Computed values

- Fm-3m HfN(100) on R-3m Sr2NI(10-11): r2SCAN+rVV10 minimum distance across the interface d_min 2.98 Å, dipole potential step across the interface -0.807 eV
- rhombohedral Sr₃V₂O₈(011̄2) covered by cubic Si(110): r2SCAN+rVV10 with HSE06 band edges valence band discontinuity ΔE_v (positive if higher in Si) 3.90 eV, conduction band discontinuity ΔE_c (positive if higher in Si) -0.217 eV
- P-3m1 MgO2H2(0001) on P-3m1 CaMg2Sb2(0001): r2SCAN+rVV10 interface separation energy 0.553 J m⁻², minimum distance across the interface d_min 2.18 Å, dipole potential step across the interface -3.03 eV
- cubic CoSb₃(110) covered by SiC(110) (F4̄3m): r2SCAN+rVV10 with HSE06 band edges valence band discontinuity ΔE_v (positive if higher in SiC) -1.78 eV, conduction band discontinuity ΔE_c (positive if higher in SiC) -0.352 eV
- chalcopyrite SnMgAs₂ (space group I4̄2d): DFT (r2SCAN) magnetization M 0.0 μ_B/atom
- cubic HfN(100) with a cubic ScAl₃(100) overlayer: r2SCAN+rVV10 interface separation energy 1.95 J m⁻², minimum distance across the interface d_min 2.52 Å, contact potential 2.24 eV
- cubic CsBr(110) with a tetragonal PbTiO₃(100) overlayer: r2SCAN+rVV10 interface separation energy 0.619 J m⁻², minimum distance across the interface d_min 2.75 Å, dipole potential step across the interface 0.731 eV
- cubic Cu(100) with an orthorhombic Pd₇Se₄(010) overlayer: r2SCAN+rVV10 interface separation energy 2.64 J m⁻², minimum distance across the interface d_min 2.43 Å, contact potential 0.302 eV